Computed values

La3NiAl3Ge2 (P-62m) / DFT (LDA) / computed Eg 0.0 eV
Ba2CdS3 (#62) / DFT-PBEsol / computed Eg 2.1 eV
CoPSe (cobalt phosphoselenide) (#14), +2.4% biaxial strain parallel to (100) / hybrid DFT (HSE06) / computed Eg 0.8 eV
RuCuAl4 (#123), +1.5% biaxial strain parallel to (001) / DFT (r2SCAN) / computed Eg 0.0 eV